Formula; Space group; Functional; Formation energy [eV per atom]
Pt₃Pd₂Zn₄; P3̄m1; r²SCAN; -0.54